First-principles data

Q: What does PBEsol give for a neutral Cu vacancy in chalcopyrite CuGaS2 (I-42d) (32-atom cell)?
A: The theoretical gap between the highest occupied and lowest unoccupied levels is 0.000 eV.